{"formula": "Mo4InAlC2", "sg": "P-6m2", "xc": "DFT (LDA)", "density of states within about 0.2 eV of the Fermi energy [states/eV per atom]": 0.541}
{"formula": "Mo5Cr", "sg": "C2/m", "xc": "r2SCAN+rVV10", "density of states within about 0.2 eV of the Fermi energy [states/eV per atom]": 0.577}
{"formula": "TaNbSi3C5", "sg": "P3m1", "case": "+2% uniaxial strain parallel to [1-100]", "xc": "DFT-PBEsol", "density of states within about 0.2 eV of the Fermi energy [states/eV per atom]": 0.331, "energy relative to the unstrained structure [meV/atom]": 4.954, "uniaxial normal stress (compression negative) [GPa]": 6.841}
{"formula": "HfMnTe4", "sg": "P-3m1", "xc": "vdW-DF-C09", "density of states within about 0.2 eV of the Fermi energy [states/eV per atom]": 0.456, "spin polarization around the Fermi energy [%]": 25.72, "largest on-site spin moment [μB]": 3.265}
{"formula": "YCoAlGa", "sg": "Cmc2_1", "xc": "DFT-PBEsol", "density of states within about 0.2 eV of the Fermi energy [states/eV per atom]": 0.761, "Hill shear modulus [GPa]": 44.99, "VRH-averaged elastic modulus E [GPa]": 117.1, "Poisson's ratio (Voigt–Reuss–Hill average)": 0.301, "polycrystalline longitudinal elastic wave velocity v_l [km/s]": 5.135, "transverse elastic wave velocity in the polycrystal [km/s]": 2.738}
{"formula": "BaRu2Ga5", "sg": "Immm", "case": "biaxially strained by +1% in the (001) plane, cell otherwise fixed", "xc": "DFT-PBEsol", "density of states within about 0.2 eV of the Fermi energy [states/eV per atom]": 0.644, "energy relative to the unstrained structure [meV/atom]": 1.642, "average in-plane stress (tensile positive) [GPa]": 1.457}
{"formula": "VPt2Se6", "sg": "P-3m1", "xc": "TM", "density of states within about 0.2 eV of the Fermi energy [states/eV per atom]": 0.366, "spin polarization around the Fermi energy [%]": 68.77, "largest on-site spin moment [μB]": 1.494}
{"formula": "Mo3Fe", "sg": "Pm-3n", "xc": "DFT (LDA)", "density of states within about 0.2 eV of the Fermi energy [states/eV per atom]": 1.589, "largest on-site spin moment [μB]": 0.001}
{"formula": "RuRh", "sg": "Pmma", "xc": "DFT-PBEsol", "density of states within about 0.2 eV of the Fermi energy [states/eV per atom]": 1.097, "average band velocity magnitude at E_F [10⁵ m/s]": 4.091}
{"formula": "Lu2O2Cl5", "sg": "Cmmm", "case": "with the lattice vectors of U2O2Cl5", "xc": "hybrid DFT (HSE06)", "density of states within about 0.2 eV of the Fermi energy [states/eV per atom]": 0.912}
{"formula": "NbPd2", "sg": "Immm", "case": "under biaxial strain of +1.2% in the (001) plane", "xc": "r2SCAN+SOC", "density of states within about 0.2 eV of the Fermi energy [states/eV per atom]": 0.606, "average band velocity magnitude at E_F [10⁵ m/s]": 5.477, "energy relative to the unstrained structure [meV/atom]": 5.162, "average in-plane stress (tensile positive) [GPa]": 4.294}
{"formula": "Sc4IrCo", "sg": "P4/mmm", "xc": "TPSS", "remark": "doubtful", "density of states within about 0.2 eV of the Fermi energy [states/eV per atom]": 0.773}